1. SnCuAu2 (Fm-3m): WC enthalpy of formation 0.00 eV per atom
2. Pt7CoGe4 (Pm), biaxial ε_∥ = +3%, (001) plane: DFT-r2SCAN electronic density of states near the Fermi level (within about 0.4 eV) 0.366 states/eV per atom
3. RuIr5Ta2Ge4 (I4/mmm), biaxial ε_∥ = +0.8%, (001) plane: DFT-r2SCAN volume per atom 14.8 Å³ per atom
4. FeCo5Ga2 (I4/mmm), +2% uniaxial strain along [100], other dimensions held: DFT-r2SCAN total magnetic moment per atom 1.35 μB/atom
5. AgS2TaO7 (Cmcm): rev-vdW-DF2 calculated direct band gap 2.290 eV
6. SnGeO4 (Cmmm), -1.2% biaxial strain in the (100) plane: vdW-DF-C09 harmonic average of the effective mass of holes over crystal directions 1.341 m₀
7. Pt2PdSi4 (R-3m): DFT-PBEsol volume per atom 15.8 Å³ per atom
8. CrVO4-type VInO4: DSH calculated VBM–CBM gap 6.41 eV
9. Bi2O2Te (I4/mmm), biaxial ε_∥ = +0.8%, (100) plane: PET-OMAD-S (machine-learned potential) strain-induced change in total energy 1.033 meV/atom, average in-plane stress (tensile positive) 0.960 GPa
10. NiZrSi3 (Cmmm), pressurized to 12 GPa: MACE-MPA-0 (machine-learned potential) volume per atom 14.2 Å³ per atom
11. NiPd4Co5 (P3m1), -2% uniaxial strain parallel to [1-100]: PET-OMat-S (machine-learned potential) strain-induced change in total energy 3.437 meV/atom, σ_uniaxial (tensile > 0) -4.283 GPa
12. WSrBa2O6 (C2/m), biaxial ε_∥ = +0.75%, (010) plane: DFT (LDA) calculated VBM–CBM gap 2.81 eV
13. ZrSrO3 (R-3): DFT-r2SCAN elastic constant C33 159.3 GPa, elastic constant C44 48.97 GPa, Hill-averaged Poisson ratio 0.317, polycrystalline P-wave velocity 6.239 km s⁻¹, transverse acoustic velocity v_T in polycrystalline form 3.232 km s⁻¹, Θ_D (elastic) 436.4 K [experiment: ZrSrO3 (Pnma): Poisson's ratio 0.25]
14. CoRh2Nb (Ama2): HSE12 calculated VBM–CBM gap 0.00 eV
15. Ge2S3H2 (R-3), biaxial ε_∥ = +1.5%, (0001) plane: DFT-r2SCAN calculated direct band gap 3.037 eV
16. Rh2Al2WNb (Imm2): DFT-PBEsol incompressibility 228 GPa
17. GaZnNO (Pca21), ε = +3% along [100], all other strain components zero: DFT-PBEsol electron effective mass 0.15 m₀
18. C3H6MoN2O6 (P21/m), pressurized to 3 GPa: DFT-HSE06 calculated VBM–CBM gap 3.98 eV
19. Y2CBrCl (Cm), Cm order: HSE06+D3 calculated VBM–CBM gap 1.66 eV
20. Sc5SbS4Te5 (P3m1): rev-vdW-DF2 enthalpy of formation -1.32 eV per atom
21. Sc3AuO6 (P-1): MACE-MPA-0 (machine-learned potential) incompressibility 136 GPa
22. Bi2Ni9Mo (P4/mmm): MACE-MPA-0 (machine-learned potential) enthalpy of formation 0.10 eV per atom
23. InPS (C2/m): GW (G0W0@r2SCAN) calculated VBM–CBM gap 1.86 eV
24. Mo8Ta (I4/mmm), pressurized to 3 GPa: MACE-MPA-0 (machine-learned potential) volume per atom 15.8 Å³ per atom